Calculated properties

Crystal, Case, Functional, "Mean Fe charge state from Bader partitioning, positive for electron loss [e]", "Mean Hf charge state from Bader partitioning, positive for electron loss [e]", "Mean Zr charge state from Bader partitioning, positive for electron loss [e]", "Mean O charge state from Bader partitioning, positive for electron loss [e]"
"Fe-substituted Pbca Hf0.5Zr0.5O2 (antipolar orthorhombic), Fe/(all cations) = 18.8%, compensating O vacancy site fraction = 4.69%", "cell and ions relaxed to zero stress, single Hf13Zr13Fe6O61 SQS cell", r2SCAN+rVV10, 1.84, 2.72, 2.68, -1.33